First-principles data

Q: What does r2SCAN give for monoclinic Cu1 F6 Ga1 Sr1 in C2?
A: The bulk over shear modulus is 3.43, the longitudinal sound speed is 4.33 km/s, the transverse sound speed is 1.98 km/s, the mean sound speed is 2.23 km/s, the Debye temperature is 274 K and the minimum lattice thermal conductivity is 0.78 W/(m K).

Q: What does r2SCAN give for Sc4C2As in Cmcm (remark: metallic, and in good metals electrons carry most of the heat)?
A: The bulk over shear modulus is 1.49, the longitudinal sound speed is 7.49 km/s, the transverse sound speed is 4.46 km/s, the mean sound speed is 4.94 km/s, the Debye temperature is 582 K and the minimum lattice thermal conductivity is 1.4 W/(m K).

Q: What does r2SCAN give for tetragonal In8 La2 Pt1 in P4/mmm (remark: metallic, and in good metals electrons carry most of the heat)?
A: The bulk over shear modulus is 1.90, the longitudinal sound speed is 3.66 km/s, the transverse sound speed is 2.03 km/s, the mean sound speed is 2.26 km/s, the Debye temperature is 229 K and the minimum lattice thermal conductivity is 0.50 W/(m K).

Task: estimate the r2SCAN result for Zr3PdAl3Ge2 in P-62m (remark: metallic, and in good metals electrons carry most of the heat).
Answer: bulk over shear modulus 2.77, longitudinal sound speed 5.50 km/s, transverse sound speed 2.71 km/s, mean sound speed 3.05 km/s, Debye temperature 350 K and minimum lattice thermal conductivity 0.90 W/(m K)

Q: What does r2SCAN give for tetragonal Ba5 Bi1 Pd2 in I4/mcm (remark: metallic, and in good metals electrons carry most of the heat)?
A: The bulk over shear modulus is 2.53, the longitudinal sound speed is 2.46 km/s, the transverse sound speed is 1.25 km/s, the mean sound speed is 1.40 km/s, the Debye temperature is 124 K and the minimum lattice thermal conductivity is 0.24 W/(m K).

Task: estimate the r2SCAN result for monoclinic O3 Rh1 Sc1 in P2_1/c.
Answer: bulk over shear modulus 2.72, longitudinal sound speed 7.17 km/s, transverse sound speed 3.56 km/s, mean sound speed 4.00 km/s, Debye temperature 545 K and minimum lattice thermal conductivity 1.7 W/(m K)

Q: What does r2SCAN give for tetragonal Al4 Ca1 W2 in I4/mmm (remark: metallic, and in good metals electrons carry most of the heat)?
A: The bulk over shear modulus is 1.45, the longitudinal sound speed is 6.11 km/s, the transverse sound speed is 3.66 km/s, the mean sound speed is 4.05 km/s, the Debye temperature is 467 K and the minimum lattice thermal conductivity is 1.1 W/(m K).

Task: estimate the r2SCAN result for LaMnIn5 in P4/mmm (remark: metallic, and in good metals electrons carry most of the heat).
Answer: bulk over shear modulus 1.75, longitudinal sound speed 3.64 km/s, transverse sound speed 2.07 km/s, mean sound speed 2.30 km/s, Debye temperature 234 K and minimum lattice thermal conductivity 0.50 W/(m K)

Q: What does r2SCAN give for In2GeS4 in Pnma?
A: The bulk over shear modulus is 2.01, the longitudinal sound speed is 4.06 km/s, the transverse sound speed is 2.22 km/s, the mean sound speed is 2.48 km/s, the Debye temperature is 260 K and the minimum lattice thermal conductivity is 0.59 W/(m K).

Q: What does r2SCAN give for monoclinic As4 Ni2 Pd2 Ti2 Zr1 in Pm (remark: metallic, and in good metals electrons carry most of the heat)?
A: The bulk over shear modulus is 2.35, the longitudinal sound speed is 5.41 km/s, the transverse sound speed is 2.82 km/s, the mean sound speed is 3.15 km/s, the Debye temperature is 371 K and the minimum lattice thermal conductivity is 0.96 W/(m K).

Q: What does r2SCAN give for orthorhombic tricalcium disilicate in Ima2?
A: The bulk over shear modulus is 1.88, the longitudinal sound speed is 7.22 km/s, the transverse sound speed is 4.03 km/s, the mean sound speed is 4.49 km/s, the Debye temperature is 564 K and the minimum lattice thermal conductivity is 1.5 W/(m K).

Q: What does r2SCAN give for orthorhombic Al1 Pd1 Pt2 Zn2 Zr3 in Amm2 (remark: metallic, and in good metals electrons carry most of the heat)?
A: The bulk over shear modulus is 2.80, the longitudinal sound speed is 4.83 km/s, the transverse sound speed is 2.38 km/s, the mean sound speed is 2.67 km/s, the Debye temperature is 306 K and the minimum lattice thermal conductivity is 0.79 W/(m K).

Task: estimate the r2SCAN result for hexagonal Au1 S2 Ta1 in P-6m2 (remark: metallic, and in good metals electrons carry most of the heat).
Answer: bulk over shear modulus 2.37, longitudinal sound speed 4.39 km/s, transverse sound speed 2.28 km/s, mean sound speed 2.55 km/s, Debye temperature 287 K and minimum lattice thermal conductivity 0.71 W/(m K)

Task: estimate the r2SCAN result for tetragonal Ba2 Ge1 Sn4 Zn3 in P-4m2 (remark: metallic, and in good metals electrons carry most of the heat).
Answer: bulk over shear modulus 2.10, longitudinal sound speed 3.55 km/s, transverse sound speed 1.92 km/s, mean sound speed 2.14 km/s, Debye temperature 214 K and minimum lattice thermal conductivity 0.47 W/(m K)

Q: What does r2SCAN give for monoclinic B3 Cs1 O9 Zn4 in P2/c?
A: The bulk over shear modulus is 2.64, the longitudinal sound speed is 5.03 km/s, the transverse sound speed is 2.52 km/s, the mean sound speed is 2.83 km/s, the Debye temperature is 357 K and the minimum lattice thermal conductivity is 1.0 W/(m K).

Q: What does r2SCAN give for orthorhombic In2 Pt3 Zn1 Zr3 in Amm2 (remark: metallic, and in good metals electrons carry most of the heat)?
A: The bulk over shear modulus is 2.31, the longitudinal sound speed is 4.57 km/s, the transverse sound speed is 2.39 km/s, the mean sound speed is 2.68 km/s, the Debye temperature is 300 K and the minimum lattice thermal conductivity is 0.74 W/(m K).